First-principles data

delta1-molybdenum mononitride(11-20), 7.1 Å film by DFT (PBEsol) -> electron work function 4.39 eV [observed: MoN (phase not stated): work function 5.33 eV (capacitor top electrode material)]
CaC2-type lutetium dicarbide(100), 3.5 Å film by DFT (PBEsol) -> electron work function 3.86 eV
HfVO4, film, in (010) orientation,, about 13 Å thick ({110} on the underlying tetragonal axes) by DFT-LDA -> electron work function 5.17 eV
AgAl3(11-20) in P-6m2, #187, 7.2 Å film by r2SCAN meta-GGA -> electron work function 4.12 eV